Simulation summary

crystal; system; method; remark; result
amorphous InGaZnO4 generated with a cooling rate of 3 K/ps; "Zn atom (bonded to 6 O; to 5 O without the defect; 2.77 Å from the defect) at interstitial H (charge -1; as a hydroxyl; nearest metals Zn at 2.5 Å, Zn at 2.6 Å, Ga at 2.7 Å, Zn at 2.8 Å and Ga at 3.2 Å)"; DFT (r2SCAN); "not checked against measurements; a learned potential made the glass; metals trap two of the electrons, and in HSE06 such forms are almost never as stable as charge +1; includes a lasting rearrangement of the glass; without the cell's charged background, about 0.2 eV higher per unit of positive charge; with the core hole its sign may differ"; "initial-state Zn 1s binding energy relative to the average for zinc in the defect-free film -0.39 eV; ΔEB(Zn 1s, initial state) with respect to the same site in the defect-free cell -0.29 eV"
N adsorbed on fluorite-type AuAl2(110) (one atom per surface cell); 153 Å² surface cell; r²SCAN + Boltzmann transport; "this method missed its lab check on pure metals; the bare face reconstructs in this cell; includes a change of the whole surface's reconstruction"; "non-specularity 1 − p of electron scattering (0 if specular) 0.654; direction-averaged (ρ − ρ_bulk)·d per surface of a thick film 11.61 μΩ cm nm; resistivity increase due to surface scattering times film thickness, per surface, for thick films carrying current along [1-10] 12.28 μΩ cm nm; resistivity increase due to surface scattering times film thickness, per surface, for thick films carrying current along [001] 10.96 μΩ cm nm; σd (diffuse scattering, per defect) 56.6 Å²; Δ(ρt)/nd with nd in nm⁻² (clean surface as reference) 10.06 μΩ cm nm"
reaction of [Pd(H2O)4]²⁺ with C2H3O2⁻ in water to give [Pd(C2H3O2)(H2O)3]⁺ and H2O; ligand, in any protonation state: acetate; PBE0-D3(BJ)/SMD//B3LYP-D4 with no outer waters; "the same calculation in ωB97M-V/SMD missed its lab check; the method's mean absolute error on like measurements is 8.8 log units"; lg K for complex formation at 25 °C 16.1
step in which adsorbed CCHCH2CCCH2CHC and adsorbed O react to give adsorbed CCHCH2CCCHCHC and adsorbed OH on Ir(211); -; r²SCAN+rVV10//rev-vdW-DF2; not checked against measurements; ΔEr (each adsorbed species calculated separately) -0.53 eV
amorphous HfO2 with 6.7 OH per nm²; full inhibitor layer of imidazole (bound by imidazole + OH* → C3H3N2* + H2O), 1.19 nm² cell, 3.3 molecules per nm²; r²SCAN+rVV10; "one patch of a glass that a learned potential made; some protons have moved; the full layer is unfavourable at 200 °C and 100 Pa"; "mean nitrogen-hafnium bond length to the surface 2.37 Å; mean carbon-hafnium bond length to the surface 2.75 Å; mean charge of a molecule's largest adsorbed fragment from Bader analysis -0.52 e; change in surface dipole moment per simulation cell from the uninhibited surface (positive when its positive end faces outward) 0.01 e Å"
reaction Al(CH3CH(CH2)CH3)(CH2CHCH2)* → Al(CH3CH(CH2)CH3)* + CH2CHCH2* on Al/Co-terminated CoAl(110); -; optB88-vdW//rev-vdW-DF2; the same calculation in rev-vdW-DF2 missed its lab check; forward barrier Ea,fwd, referenced to the adsorbed reactant 0.15 eV
chlorine-passivated silicon (001) 2×1 surface having SB steps with rebonded edge atoms; reaction SiH3(g) + Cl* → SiH3Cl(g) (abstraction by a radical) at a surface Si atom that is rebonded to a step, 4.73 nm² cell; HSE06-D3(BJ)//r²SCAN+rVV10; not checked against measurements; "reaction energy ΔE, separated reactants → separated products -0.51 eV; reaction energy from separated reactants to adsorbed products, before desorption -1.00 eV; desorption energy of the gaseous product 0.49 eV"
wurtzite Al0.67Sc0.33N alloyed with In at 8.33% of the cation sites; stress-free, one quasi-random Al28Sc16In4N48 cell; DFT (r2SCAN); -; c-axis longitudinal acoustic velocity with piezoelectric stiffening 8.28 km s⁻¹
wurtzite AlN with Ga replacing Al at the 180° domain wall on (21-30); an IDB* with a kink every 2½ cells, whose step moves those kinks, charge 0, one defect per 82 Å² of wall; LDA on r²SCAN+rVV10 geometries; not checked against measurements; "domain-wall step barrier through the defect, easier direction 0.983 eV; ΔE‡ of the domain-wall step through the defect, harder direction 0.983 eV; overall activation energy for the domain wall to cross the defect, easier direction 1.080 eV; overall energy barrier for the domain wall to pass the defect, harder direction 1.081 eV; total barrier to moving the same area of domain wall with no defect present 0.976 eV"
pristine RuAl (110) facet; "surface Ru atom (bonded to H, 6 Al and 4 Ru, and to C and N of the adsorbate; 0.2 Å above the adsorbate-free surface's top heavy atom) beside reacted Ta(NMe2)5 (split into C8H24N4Ta (on Al and Ru), C2H5N (on Al and Ru) and H (on Ru)), coverage 1.00 per nm²"; RPBE ΔSCF on r²SCAN+rVV10 geometries; "its lab check passed, but had no case like this; its calibration, in a metal, may not carry over; other products may be lower"; binding energy Eb of the ruthenium 3d5/2 level with respect to the Fermi energy after calibration to one experimental line 279.61 eV
(2×1) Si0.5Ge0.5(100) with one hydrogen atom chemisorbed on each atom of the surface dimers; etch step H2O2(g) → H2O (near the surface, with no covalent bond to it) + O (on the site's neighbour Si and a further Ge), with the surface's Si-Ge parted (the first reaction of H2O2 near the Si-Si back bond of (*Ge)(*GeH)(*Si)SiH), at a site with one Si that starts bonded to Si at 2.36, Si at 2.36, Si at 2.39 and Ge at 2.41 Å, 1.22 nm² cell; r²SCAN+rVV10; "not checked against measurements; one random arrangement of the alloy"; "adsorption energy ΔE_ads of the unreacted species (more negative = more strongly bound) -0.31 eV; product energy minus the sum of the isolated reactant energies -4.24 eV"
shorted capacitor of wurtzite Al0.67Sc0.33N (0001) on Ti-ended TiN(111) and under Al(111); 8 cation planes thick, ordered alloy with zigzag chains of the rarer cation, rock-salt TiN and fcc Al strained to fit the film, abrupt single-domain model, polarized away from the top interface; TASK on r²SCAN+rVV10 geometries; "the same calculation in HSE06 missed its lab check; the bottom electrode is strained by up to 5.6%; an electrode reconstructed"; "electron Schottky barrier height with polarization pointing away from the interface 1.46 eV; n-type Schottky barrier with polarisation pointing towards the interface 2.17 eV; hole barrier height for polarization directed away from the interface 2.63 eV; hole SBH at the interface on the head side of the polarization vector 1.92 eV"